Calculated properties

SrAg2PbGe in Imm2, on the lattice of SrAg2GaGe by PBEsol -> wavenumber of the lowest-lying optical phonon at the Brillouin zone centre (negative if imaginary) 50.11 1/cm